r2SCAN+rVV10 run on zb-AlN:Y with Y on 8.33% of cation sites, stress-free, one quasi-random Al44Y4N48 cell finished: volume per cation site = 21.85 Å³
r2SCAN+rVV10 run on rock salt Al0.83Sc0.17N with La on 2.08% of the cation sites, stress-free, one quasi-random Al39Sc8LaN48 cell finished: volume per cation site = 18.10 Å³